r2SCAN ΔSCF on r2SCAN+rVV10 geometries run on a-SiO2 (4.1 Si-CH3/nm²), O atom (in a molecule with no bond to the surface; bonded to C and Si; one of 3 alike) of intact adsorbed Si(nPr)(OMe)3, surface coverage 0.69 nm⁻² (remark: not checked against measurements; one small patch, and a learned potential made the glass) finished: initial-state part of the O 1s shift (relative to O bonded to C and Si in gaseous Si(nPr)(OMe)3) = -0.08 eV
PBEsol ΔSCF on HSE06 geometries run on monoclinic HfO2(001) on amorphous SiO2, O atom (bonded to 4 Hf at 2.11 to 2.36 Å; 2.3 Å from the defect's centre; 5.2 Å into the monoclinic HfO2 from the interface) at an O vacancy (charge +1; spin moment 1 μB; 5.9 Å into the monoclinic HfO2 from the interface) in a stack (remark: atoms' shifts narrowly missed their lab check; one small model of the interface) finished: initial-state part of the O 1s shift (relative to the mean line inside the monoclinic HfO2 without the defect) = 0.83 eV, final-state (screening) part of the O 1s shift (relative to the mean line inside the monoclinic HfO2 without the defect) = -0.09 eV